{"formula": "O3-cobalt dioxide", "case": "isolated sheet, 2L", "xc": "rVV10", "energy of cleavage [J m⁻²]": 0.5}
{"formula": "orthorhombic lanthanum titanium trioxide", "sg": "Pnma", "xc": "PBEsol+DMFT", "largest paramagnetic-state d-shell local moment at long times [Bohr magnetons]": 0.430, "largest instantaneous d-shell magnetic moment [Bohr magnetons]": 1.349}